DFT results

H-terminated Ge(100)-(2×1) (one H per dimer atom), etch step F2(g) → F (on a further Ge) + F (on the site's own Ge), with none of the surface's bonds parted (the first reaction of F2 near the Ge-Ge back bond of (*Ge)2GeF2; once the site has reacted with 1 HF), A_cell = 1.28 nm² / r2SCAN+rVV10 / zero-point correction to the reaction energy (from the separated reactants to the product) 0.02 eV
otherwise clean 2×1-reconstructed Si(001) under an in-plane strain of +3.0%, reaction SiH2* → SiH* + H* (decomposition of an adsorbed fragment; the group's H moves to a surface Si atom that is bonded to its site) bridging neighbouring atoms of two dimers in one row (Si and Si), in-plane supercell area 2.51 nm² / r2SCAN+rVV10 (remark: a bare dimer is flat rather than buckled in some state; a state with two lone dangling bonds may have a lower, spin-polarized form; on this stretched face a flat dimer may be lower; the reference surface isn't in its lowest form) / zero-point correction to the reaction energy -0.03 eV
Ru(0001) with 1.0 F/nm² on the terrace, etch step *RuF + *F → RuF2(g) (the Ru is an adatom, and takes F from the terrace), 1.01 nm² slab cell / r2SCAN+rVV10 (remark: the open-shell product is less sure) / zero-point correction to the reaction energy (to the separated products) -0.03 eV
Nb(110) with 3.3 Cl/nm² on the terrace, etch step *NbOCl2 + *Cl → NbOCl3(g) (the Nb is an adatom, and takes Cl from the terrace), 1.23 nm² slab cell / r2SCAN+rVV10 (remark: the initial surface has a lower form) / zero-point correction to the reaction energy (to the separated products) 0.00 eV
Mo(110) with 8.0 F/nm² on the terrace, etch step *MoO2F + *F → MoO2F2(g) (the Mo is an adatom, and takes F from the terrace), 1.12 nm² slab cell / r2SCAN+rVV10 / zero-point correction to the reaction energy (to the separated products) 0.02 eV
amorphous Nb2O5, reaction Nb-O + H2O → Nb-OH + H-O of one molecule with one Nb-O bond, at one 1.88 Å bond picked for a low transition state, with the attacked Nb bonded to 5 O, and the leaving O to 2 Nb at an angle of 99° to the bond / r2SCAN+rVV10 (remark: a learned potential made the glass; other bonds change too; the molecule splits at another bond first; the attacked bond doesn't fully break) / zero-point correction to the reaction energy (from the free gas and the empty glass) 0.14 eV
hydrogen-passivated (2×1) reconstruction of the silicon (001) surface, outside the reaction site, reaction GeH2(g) → GeH2* (addition to dangling bonds; the Ge atom bridges the two sites) at the two atoms of one dimer (bare Ge and bare Ge), in-plane supercell area 2.36 nm² / r2SCAN+rVV10 / zero-point correction to the reaction energy (from the separated reactants to the product) 0.14 eV
otherwise clean Si(001)-2×1 having one C atom as dimer partner of the first atom, reaction Cl* + H* → HCl(g) (recombinative desorption) at neighbouring atoms of two dimers in one row (Si-Cl and Si-H), in-plane supercell area 2.36 nm² / r2SCAN+rVV10 / zero-point correction to the reaction energy (to the separated products) -0.08 eV
clean TiC(100), etch step HCl(g) → Cl (on 1 Ti) + H (on 1 C) (HCl breaking its H-Cl bond), 1.21 nm² slab cell / r2SCAN+rVV10 / zero-point correction to the reaction energy (from the separated reactants to the product) 0.05 eV
otherwise clean Si0.25Ge0.75(001)-2×1, strained to the lattice of Si (−3.0%), reaction H* + H* → H2(g) (recombinative desorption) at neighbouring atoms of two dimers in one row (Si-H and Si-H), 2.36 nm² cell / r2SCAN+rVV10 (remark: a state with two lone dangling bonds may have a lower, spin-polarized form; one random arrangement of the alloy) / zero-point correction to the reaction energy (to the separated products) -0.16 eV
bare a-HfO2, etch step (*Br)2(*O)2HfBr2 → the surface without it + HfBr4(g) (HfBr4 leaving; once the site has reacted with 4 HBr), 1.19 nm² slab cell / r2SCAN+rVV10 (remark: one patch of a glass that a learned potential made; other bonds change too) / zero-point correction to the reaction energy (to the separated products) 0.01 eV
amorphous MgAl2O4, reaction Al-O + H2O → Al-OH + H-O of one molecule with one Al-O bond, at one 1.78 Å bond picked as typical, with the attacked Al bonded to 4 O, and the leaving O to 3 Al at angles of 112° and 117° to the bond / r2SCAN+rVV10 (remark: a learned potential made the glass; other bonds change too; the attacked bond doesn't fully break) / zero-point correction to the reaction energy (from the free gas and the empty glass) 0.14 eV
Ir(111) with 3.9 O/nm² on the terrace, etch step *IrO2 + *O → IrO3(g) (the Ir is an adatom, and takes O from the terrace), 1.02 nm² slab cell / r2SCAN+rVV10 (remark: the open-shell product is less sure) / zero-point correction to the reaction energy (to the separated products) -0.05 eV
amorphous SiO2 surface bearing 4.1 Si-CH3 groups per square nanometer, etch step (*O)3Si(CH3) + H2O(g) → (*O)3Si(OH) + CH4(g) (H2O replacing CH3), initial coordination shell of the reacting Si: 3 O at 1.62, 1.64 and 1.67 Å plus 1 C at 1.85 Å, scissile bond 1.85 Å, supercell area 1.45 nm² / r2SCAN+rVV10 (remark: may include the release of crowding strain; one patch of a glass that a learned potential made; one site of one small amorphous model) / zero-point correction to the reaction energy (from the separated reactants to the separated products) 0.02 eV
β-Si3N4(0001) with 6.0 NH2 and 6.0 NH per nm², etch step (*N)2(*NH)Hf(NH2) + HF(g) + H2O(g) → (*N)2(*NH)HfF + H2O(g) + NH3(g) (HF replacing NH2, with H2O as the proton's relay; Hf in place of the reacting Si atom; the site also has a dative bond to *NH), 1.50 nm² cell / r2SCAN+rVV10 / zero-point correction to the reaction energy (from the separated reactants to the separated products) 0.07 eV
clean (10-10) face of GaN, reaction H2O(g) → OH* + H* (dissociative adsorption; OH goes to the Ga atom and H to the N atom) at two top atoms that surface each other across a trough (bare Ga and bare N), in-plane supercell area 1.32 nm² / r2SCAN+rVV10 / zero-point correction to the reaction energy (from the separated reactants to the product) 0.09 eV
amorphous Al2SiO5 network, reaction Al-O + HF → Al-F + H-O of one molecule with one Al-O bond, at one 1.7 Å bond selected for low transition-state and product energies, attacked Al coordinated by 4 O, leaving O by 2 Al, Al–O–Al angle 126° / r2SCAN+rVV10 (remark: a learned potential made the glass; other bonds change too; the molecule falls apart with no barrier; the attacked bond doesn't fully break) / zero-point correction to the reaction energy (from the free gas and the empty glass) 0.11 eV
amorphous Zr2Al2O7 network, reaction Zr-O + H2O → Zr-OH + H-O of one molecule with one Zr-O bond, attack at Zr 6-fold coordinated by O, leaving O 3-fold coordinated by Zr at 104° and 146° to the reacting bond, one 1.97 Å bond chosen for low product energy / r2SCAN+rVV10 (remark: a learned potential made the glass; other bonds change too; the molecule splits at another bond first; the attacked bond doesn't fully break) / zero-point correction to the reaction energy (from the free gas and the empty glass) 0.16 eV
bare Al(111) surface, reaction MoO2Cl2 → MoOCl2* + O* (dissociative adsorption), in-plane supercell area 1.10 nm² / r2SCAN+rVV10 (remark: other bonds change too) / zero-point correction to the reaction energy (from the separated reactants to the product) 0.03 eV
(010) surface of fluorinated β-Ga2O3, 11.6 F atoms/nm², ligand transfer F* + BBr3 → Br* + BFBr2, which hands Br to a top Ga atom (originally bonded to 3 F and 2 O), 1.37 nm² slab cell / r2SCAN+rVV10 (remark: the ligand ends on another atom; the surface is metastable, as it has a lower form) / zero-point correction to the reaction energy (from the separated reactants to the separated products) 0.02 eV
amorphous LaAlO3 network, reaction La-O + NH3 → La-NH2 + H-O of one molecule with one La-O bond, at a representative 2.45 Å La–O bond, with the attacked La coordinated by 6 O, and the leaving O by 1 Al and 3 La at 99°, 112° and 121° to that bond / r2SCAN+rVV10 (remark: a learned potential made the glass; other bonds change too; the attacked bond doesn't fully break) / zero-point correction to the reaction energy (from the free gas and the empty glass) 0.09 eV
amorphous SiBCN with 8% H (modelled as Si28B24N54C8H10), reaction Si-C + NH3 → Si-NH2 + H-C of one molecule with one Si-C bond, at one 1.88 Å bond picked as typical, with the attacked Si bonded to 3 N and 1 C, and the leaving C to 1 B and 3 Si at angles of 77°, 99° and 115° to the bond / r2SCAN+rVV10 (remark: the glass is a bond-switching model; this glass's gap and easiest reactions may be those of defects; counted from a lower form of the glass) / zero-point correction to the reaction energy (from the free gas and the empty glass) 0.10 eV
fluorinated α-Al2O3(0001), θ(F) = 15.3 nm⁻², ligand transfer F* + BCl3 → Cl* + BFCl2, which hands Cl to a top Al atom (originally bonded to 3 O and 3 F), 1.37 nm² slab cell / r2SCAN+rVV10 (remark: a surface atom is also pulled from its site; the product has a lower form) / zero-point correction to the reaction energy (from the separated reactants to the separated products) -0.01 eV
amorphous GeS2 network, reaction Ge-S + H2O → Ge-OH + H-S of one molecule with one Ge-S bond, representative scissile bond of 2.23 Å, attacked Ge center 4-fold coordinated by S, departing S 2-fold by Ge with a bond angle of 109° / r2SCAN+rVV10 (remark: a learned potential made the glass) / zero-point correction to the reaction energy (from the free gas and the empty glass) 0.02 eV